{"compound": "CoP2O6", "space_group": "C2/c", "system": "(100) surface, ending in O (out of PO) over half a plane of Co, O, P (out of PO) and O", "method": "r²SCAN+U", "moment within spheres of topmost atoms (Co) [μB]": 2.39}
{"compound": "(001)-oriented CuAu2F8 surface", "space_group": "P21/c", "system": "top layer half a plane of Au2F6, then F", "method": "r2SCAN meta-GGA", "moment within spheres of topmost atoms (Cu) [μB]": 0.75}
{"compound": "(0001)-oriented CsEuS2 surface", "space_group": "R-3m", "system": "top layer half a plane of Cs, then S", "method": "r²SCAN+rVV10", "moment within spheres of topmost atoms (Eu) [μB]": 6.32}
{"compound": "(010)-oriented Sr3IrO6 surface", "space_group": "P21/c", "system": "top layer O, then O and SrO", "method": "r2SCAN meta-GGA", "moment within spheres of topmost atoms (Ir) [μB]": 1.01}